Simulation summary

With r²SCANh, we obtain for BaLaCuTiO6 [No. 123] an enthalpy of formation of -2.83 eV/atom.
Calculations on Sc3Sn4N2 [No. 164] (non-spin-polarized) with r²SCAN+rVV10 yield an enthalpy of formation of -1.09 eV/atom.
Calculations on LiUN2 [No. 141] with r2SCAN yield an enthalpy of formation of -1.43 eV/atom.
With r2SCAN, we obtain for fcc nickel an enthalpy of formation of 0.00 eV/atom.
With r²SCAN+rVV10, we obtain for Li4HgCdSn2S8 [No. 6] an enthalpy of formation of -0.94 eV/atom.
Calculations on Hf5TaN6 [No. 12] with r2SCAN yield an enthalpy of formation of -1.74 eV/atom.
With r2SCAN, we obtain for Cs11Sb3O13 [No. 6] an enthalpy of formation of -1.60 eV/atom.
Calculations on Mg5Cd2NiO8 [No. 123] with r²SCAN+U yield an enthalpy of formation of -2.30 eV/atom.
Calculations on Ba4Sr12LaAsS16 [P-1] with r²SCAN+rVV10 yield an enthalpy of formation of -2.42 eV/atom.
Calculations on Pb2(PO4)Cl [No. 14] with r2SCAN yield an enthalpy of formation of -1.96 eV/atom.
Calculations on RuGaAl [No. 43] with HSE06 yield an enthalpy of formation of -0.74 eV/atom.
With r2SCAN, we obtain for Cr2Zr2TiO12 [No. 15] an enthalpy of formation of -2.67 eV/atom.
Calculations on Li2HgSiO4 [I-42m] with r2SCAN yield an enthalpy of formation of -2.13 eV/atom.
With r2SCAN, we obtain for Zn2Ga2O5 [Cmcm] an enthalpy of formation of -1.82 eV/atom.
Calculations on Mg16Hf15ReB64 [No. 191] with r2SCAN yield an enthalpy of formation of -0.57 eV/atom.
Calculations on InReO4 [No. 15] with r2SCAN yield an enthalpy of formation of -1.58 eV/atom.
With r²SCAN+rVV10, we obtain for InAs3O9 [No. 166] an enthalpy of formation of -1.46 eV/atom.
With r²SCAN+U, we obtain for Ba16V7MoF48 [No. 2] an enthalpy of formation of -3.72 eV/atom.
Calculations on Y6MoH6O6 [No. 148] with r²SCAN+rVV10 yield an enthalpy of formation of -2.25 eV/atom.
Calculations on monoclinic gallium(III) selenide with HSE06 yield an enthalpy of formation of -0.70 eV/atom. Experimentally, Ga2Se3 (phase not stated) has a formation enthalpy of -406 kJ/mol, or -0.8416 eV/atom.
Calculations on Nb2MoAu2 [I4/mmm] with optB86b-vdW yield an enthalpy of formation of -0.17 eV/atom.
With r2SCAN, we obtain for CuMg2InTe4 [No. 121] an enthalpy of formation of -0.69 eV/atom.
With r2SCAN, we obtain for BaNdAlO4 [No. 19] an enthalpy of formation of -3.38 eV/atom.
With PBEsol, we obtain for Ru10Ir17 [No. 216] an enthalpy of formation of -0.01 eV/atom.